DFT results

r²SCAN gives ScZr2Ni4Si4 (Immm) an optical dielectric constant (real part, 633 nm) of 5.4 and an imaginary part of the dielectric function at 633 nm of 21. r²SCAN gives CrTaTi (No. 74) a mean atomic volume of 16 A^3/atom. r²SCAN predicts that CoMn₄V₃ (No. 123) has a Mn–Co nearest-neighbor distance of 2.50 Å and a V–Mn nearest-neighbor distance of 2.55 Å. r²SCAN gives WO₃ (tungsten trioxide) (No. 63) an energy spacing of the two uppermost valence bands of 0.00 eV. r²SCAN predicts that MnSi₂WY (No. 119) has a partial DOS of Y 4d states at EF per eV and Y atom of 0.73, a partial DOS of W 5d states at EF per eV and W atom of 0.93, a partial DOS of Mn 3d states at EF per eV and Mn atom of 0.59 and a partial DOS of Si 3p states at EF per eV and Si atom of 0.13. r²SCAN predicts that B₃Ir₇Zn₅ (No. 51) has a formation energy from the elements of -0.3 eV atom⁻¹. r²SCAN predicts that AuPdPtY (No. 47) has a volume-normalized absorption cross section of a small nanosphere in water (400–700 nm) of 11 μm²/μm³ and a volume-normalized absorption cross section of a small nanosphere in water (700–1350 nm) of 2.8 μm²/μm³. r²SCAN predicts that MgTi₂V (No. 123) has a net spin moment of 0.3 μB per atom.